Compound & Symmetry & System & Theory & Bulk density of states at the Fermi energy [states/(eV atom)] \\
\hline
TiSi2 & Fddd & - & RPBE on rescaled r2SCAN geometries & 0.397 \\
Al3Sc & Pm-3m & - & RPBE on rescaled r2SCAN geometries & 0.328 \\
MoP & P-6m2 & - & r²SCAN & 0.369 \\
Rh & Fm-3m & - & r²SCAN & 1.23 \\
RhAl & Pm-3m & - & RPBE on rescaled r2SCAN geometries & 0.254 \\
Co & Fm-3m & - & r2SCAN on rescaled PBEsol geometries & 0.623 \\
Mo3Al & Pm-3n & - & PBEsol + non-self-consistent spin-orbit coupling on rescaled r2SCAN geometries & 0.406 \\
Mo2N & I41/amd & - & r²SCAN & 0.662 \\
Al3Ti & I4/mmm & TiAl3 prototype, Pearson symbol tI8 & RPBE on rescaled r2SCAN geometries & 0.438 \\
Ru & P63/mmc & - & PBEsol on rescaled r2SCAN geometries & 0.777 \\
Ta & Im-3m & - & r²SCAN & 1.22 \\
WSi2 & I4/mmm & - & PBEsol + non-self-consistent spin-orbit coupling on rescaled r2SCAN geometries & 0.0730 \\